Simulation summary

formula; symmetry; system; functional; result; experimental value
Be2CuGaS4; #82; temperature: 300; hybrid DFT (HSE06); "κph at 300 K along the most thermally conductive direction, from the BTE at the HSE06 level 15.60 W m-1 K-1; directionally averaged lattice thermal conductivity κL of the isotopically pure crystal at 300 K from the HSE06 phonon BTE 15.62 W m-1 K-1; 4ph share of the total scattering rate of heat-carrying phonons at 300 K (HSE06 phonon BTE) 8.6 %; phonon mean free path at 50% cumulative lattice thermal conductivity at 300 K (BTE, HSE06) 248.6 nm; BTE-calculated a-axis lattice thermal conductivity κL at T = 300 K at the HSE06 level 15.60 W m-1 K-1; bb component of the lattice thermal conductivity tensor at 300 K (BTE with HSE06 force constants) 15.60 W m-1 K-1"; -
CaWO4; I41/a; temperature: 300; hybrid DFT (HSE06); "κph at 300 K along the most thermally conductive direction, from the BTE at the HSE06 level 2.41 W m-1 K-1; directionally averaged lattice thermal conductivity κL of the isotopically pure crystal at 300 K from the HSE06 phonon BTE 2.38 W m-1 K-1; 4ph share of the total scattering rate of heat-carrying phonons at 300 K (HSE06 phonon BTE) 5.9 %; phonon mean free path at 50% cumulative lattice thermal conductivity at 300 K (BTE, HSE06) 7.5 nm; BTE-calculated a-axis lattice thermal conductivity κL at T = 300 K at the HSE06 level 2.41 W m-1 K-1; bb component of the lattice thermal conductivity tensor at 300 K (BTE with HSE06 force constants) 2.41 W m-1 K-1"; thermal conductivity = 4.6 W/(m K) (single crystal)
chalcopyrite GeP2Zn; -; -; hybrid DFT (HSE06); "κph at 300 K along the most thermally conductive direction, from the BTE at the HSE06 level 42.04 W m-1 K-1; κL enhancement of the isotopically pure crystal over natural abundance at 300 K in HSE06 7.52 %"; -
Ag2MgGeO4; I-4; -; hybrid DFT (HSE06); κph at 300 K along the most thermally conductive direction, from the BTE at the HSE06 level 1.07 W m-1 K-1; -
pyrochlore Ge2O7Y2; -; -; hybrid DFT (HSE06); κph at 300 K along the most thermally conductive direction, from the BTE at the HSE06 level 6.33 W m-1 K-1; -
N3PSi; #4; -; hybrid DFT (HSE06); κph at 300 K along the most thermally conductive direction, from the BTE at the HSE06 level 119.00 W m-1 K-1; -
GeLu2O5; #15; -; hybrid DFT (HSE06); κph at 300 K along the most thermally conductive direction, from the BTE at the HSE06 level 3.70 W m-1 K-1; -
double perovskite AlNbO6Sr2; -; -; hybrid DFT (HSE06); κph at 300 K along the most thermally conductive direction, from the BTE at the HSE06 level 8.68 W m-1 K-1; -